When the surface reaction RhCl(PF3)2(ads) + Al(ads) → Rh(PF3)2(ads) + AlCl(ads) on Rh(211) is calculated with harmonic transition-state theory on r2SCAN+rVV10//rev-vdW-DF2 (remark: the same calculation in rev-vdW-DF2 missed its lab check on barriers; a bond is so stretched that an adsorbate may be little more than its pieces; the barrier may be far too high, as the path may not begin at the reactant's lowest pose; the path may not begin at the reactant's pose; the slab's lower magnetic state isn't used; further bonds break past the saddle), the log10 k<sub>fwd</sub> (s⁻¹ per site, unit coverages) at 200 °C is 4.0, the log10 k<sub>fwd</sub> (s⁻¹ per site, unit coverages) at 300 °C is 5.5 and the log10 k<sub>fwd</sub> (s⁻¹ per site, unit coverages) at 400 °C is 6.5.
We ran harmonic transition-state theory on optB88-vdW//rev-vdW-DF2 on NH<sub>3</sub>* → NH<sub>2</sub>* + H* on EtCp-precovered Mo(110) (2.3 EtCp/nm²) (1.75 nm² of surface per periodic cell) (remark: the same calculation in rev-vdW-DF2 missed its lab check on clean surfaces' barriers) and found that its log10 of the forward rate constant in s⁻¹ at 200 °C is 7.8, its log10 of the forward rate constant in s⁻¹ at 300 °C is 8.7, its log10 of the forward rate constant in s⁻¹ at 400 °C is 9.3 and its log10 of the reverse rate constant in s⁻¹ at 300 °C, per site at unit coverages is -1.7.
When O<sub>3</sub>* dissociation to O<sub>2</sub>* + O* on Cl/Ru(0001) with 5.9 Cl atoms/nm² (1.02 nm² of surface per periodic cell) is calculated with harmonic transition-state theory on r2SCAN+rVV10//rev-vdW-DF2 (remark: the same calculation in rev-vdW-DF2 missed its lab check on clean surfaces' barriers; an adsorbed state may be short-lived; it may split as it lands; no saddle, as the path falls straight to the products), the log10 of the forward rate constant in s⁻¹ at 200 °C is 13.0, the log10 of the forward rate constant in s⁻¹ at 300 °C is 13.0 and the log10 of the forward rate constant in s⁻¹ at 400 °C is 12.9.
When the reaction IrF6* + H* → IrF5* + HF* on Ir(211) precovered with 5.5 H per nm² (1.09 nm² cell) is calculated with harmonic transition-state theory on optB88-vdW//rev-vdW-DF2 (remark: the same calculation in rev-vdW-DF2 missed its lab check on clean surfaces' barriers; only an estimate, as no saddle converged; may be too fast, as any rise to the separated fragments isn't counted), the log10 k<sub>fwd</sub> (s⁻¹ per site, unit coverages) at 200 °C is 4.7, the log10 k<sub>fwd</sub> (s⁻¹ per site, unit coverages) at 300 °C is 6.3 and the log10 k<sub>fwd</sub> (s⁻¹ per site, unit coverages) at 400 °C is 7.4.